First-principles data

- La3FeAl2O9 [Cmmm, #65]: PBEsol (remark: doubtful) mean atomic volume 10.8 Å³ per atom
- Zr3NbMg2C2 [P-3m1, #164], P3m1 ordered phase, 0% dissimilar pairs: HSE03 (remark: doubtful: it includes the strain energy of another functional's geometry) configurational energy relative to the ordered P3m1 structure containing 17% unlike pairs -1.393 meV/atom